Simulation summary

According to PBE, Ti3Co3Si2Ge (space group P-6) (+2% biaxial strain in the (0001) plane, other dimensions held) has a D(E) averaged from about 0.2 eV below to about 0.2 eV above EF of 0.842 states/eV per atom, an electron spin polarization in an energy window around EF of 9.39 %, a maximum local spin moment of 0.311 Bohr magnetons, an E(ε) − E(0) of 11.96 meV per atom and an average in-plane stress (tensile positive) of 6.885 GPa.

At the rev-vdW-DF2 level, Si2CSn (space group No. 160) shows a D(E) averaged from about 0.2 eV below to about 0.2 eV above EF of 0.294 states/eV per atom and an average vF of 9.191 10⁵ m/s.

According to r²SCAN, tungsten trisulphide (WS3) (space group No. 221) has a D(E) averaged from about 0.2 eV below to about 0.2 eV above EF of 0.610 states/eV per atom, an average vF of 5.369 10⁵ m/s, an arithmetic mean of the Voigt and Reuss shear moduli of 43.71 GPa, an aggregate Young's modulus Y (VRH) of 114.7 GPa, an elastic tensor component C11 of 228.9 GPa and an elastic tensor component C12 of 38.00 GPa.

At the PBE level, CaF2-type nickel disilicide (-2.4% strain applied along the [001] axis) shows a D(E) averaged from about 0.2 eV below to about 0.2 eV above EF of 0.301 states/eV per atom, an average vF of 6.773 10⁵ m/s, an E(ε) − E(0) of 2.035 meV per atom and a uniaxial stress (tension positive) of -1.827 GPa.

According to r²SCAN, PdNiGeSi (space group Pm) has a D(E) averaged from about 0.2 eV below to about 0.2 eV above EF of 0.261 states/eV per atom.

According to PBEsol, a free-standing 2D crystal of TaMoSe4 (+3% in-plane uniaxial strain perpendicular to the shortest lattice vector) has a D(E) averaged from about 0.2 eV below to about 0.2 eV above EF of 0.547 states/eV per atom.

At the PBE level, hexagonal tungsten mononitride (space group No. 187) (remark: doubtful: the k-mesh, or the interpolation on it, may be too coarse) shows a D(E) averaged from about 0.2 eV below to about 0.2 eV above EF of 0.520 states/eV per atom.

According to LDA, TaRu2Al (space group P4/mmm) (+3.6% shear strain between [100] and [001]) has a D(E) averaged from about 0.2 eV below to about 0.2 eV above EF of 0.236 states/eV per atom, an average vF of 4.984 10⁵ m/s, an E(ε) − E(0) of 6.876 meV per atom and a shear component of the stress tensor of 4.286 GPa.

At the rev-vdW-DF2 level, NiAl2 (space group No. 164) (-1.6% strain applied along the [0001] axis) shows a D(E) averaged from about 0.2 eV below to about 0.2 eV above EF of 0.418 states/eV per atom.

According to PBE, Ti5Al2C3 MAX phase has a D(E) averaged from about 0.2 eV below to about 0.2 eV above EF of 0.305 states/eV per atom.

According to PBE, ZrTa2C3 (space group No. 164) has a D(E) averaged from about 0.2 eV below to about 0.2 eV above EF of 0.290 states/eV per atom.

At the PBE level, LaHf2Zr (space group No. 25) shows a D(E) averaged from about 0.2 eV below to about 0.2 eV above EF of 1.179 states/eV per atom, an average vF of 2.435 10⁵ m/s, an arithmetic mean of the Voigt and Reuss shear moduli of 26.49 GPa, an aggregate Young's modulus Y (VRH) of 69.90 GPa, a νH of 0.319 and a longitudinal sound speed in the polycrystalline material of 3.261 km/s.

According to PBE+D3(BJ), 1T-TaSe2 (space group P-3m1) (-1% biaxial strain in the (0001) plane) has a D(E) averaged from about 0.2 eV below to about 0.2 eV above EF of 0.464 states/eV per atom, an average vF of 6.034 10⁵ m/s, an E(ε) − E(0) of 2.227 meV per atom and an average in-plane stress (tensile positive) of -1.692 GPa.

According to PBE, ordered BaHfSe1.5Te1.5 (space group No. 187) (2 GPa) has a D(E) averaged from about 0.2 eV below to about 0.2 eV above EF of 0.287 states/eV per atom.

At the revPBE level, a free-standing 2D crystal of VNbS4 shows a D(E) averaged from about 0.2 eV below to about 0.2 eV above EF of 0.453 states/eV per atom, an electron spin polarization in an energy window around EF of -29.91 % and a maximum local spin moment of 0.905 Bohr magnetons.

According to PBEsol, ordered CoPtSi0.5Ge0.5 (space group No. 187) has a D(E) averaged from about 0.2 eV below to about 0.2 eV above EF of 0.698 states/eV per atom, an electron spin polarization in an energy window around EF of -13.70 % and a maximum local spin moment of 0.729 Bohr magnetons.

At the PBEsol level, BaAl4 (space group No. 139) (biaxially strained by -3% in the (100) plane) shows a D(E) averaged from about 0.2 eV below to about 0.2 eV above EF of 0.282 states/eV per atom.

At the RPBE level, SbAlP2 (space group No. 115) shows a D(E) averaged from about 0.2 eV below to about 0.2 eV above EF of 0.306 states/eV per atom and an average vF of 4.750 10⁵ m/s.

At the PBEsol level, elemental silver (Ag) (space group No. 229) shows a D(E) averaged from about 0.2 eV below to about 0.2 eV above EF of 0.279 states/eV per atom, an average vF of 13.76 10⁵ m/s and a ΔE (vs. R-3m phase) of 30.54 meV per atom.

According to revTPSS, rock-salt hafnium mononitride has a D(E) averaged from about 0.2 eV below to about 0.2 eV above EF of 0.303 states/eV per atom and an average vF of 10.92 10⁵ m/s.

At the r²SCAN level, ordered Hf0.5Zr0.5 (space group No. 187) shows a D(E) averaged from about 0.2 eV below to about 0.2 eV above EF of 0.757 states/eV per atom and an average vF of 3.667 10⁵ m/s.

According to LDA, PtAl2 (space group I4/mmm) has a D(E) averaged from about 0.2 eV below to about 0.2 eV above EF of 0.234 states/eV per atom and an average vF of 9.673 10⁵ m/s.

According to WC, W (space group Im-3m) has a D(E) averaged from about 0.2 eV below to about 0.2 eV above EF of 0.464 states/eV per atom, an average vF of 8.202 10⁵ m/s, an arithmetic mean of the Voigt and Reuss shear moduli of 155.6 GPa, an aggregate Young's modulus Y (VRH) of 401.9 GPa, an elastic tensor component C11 of 541.5 GPa and an elastic tensor component C12 of 211.3 GPa. Experiment gives it a shear modulus of 148 GPa (polycrystal, 293 K), a Young's modulus of 415 GPa (293 K), a C11 of 501 GPa (bcc, single crystal, 298 K) and a C12 of 198 GPa (bcc, single crystal, 298 K).

According to PBEsol, LuYNi2In (space group No. 38) (biaxially strained by +3% in the (100) plane) has a D(E) averaged from about 0.2 eV below to about 0.2 eV above EF of 0.551 states/eV per atom, an E(ε) − E(0) of 14.94 meV per atom and an average in-plane stress (tensile positive) of 3.999 GPa.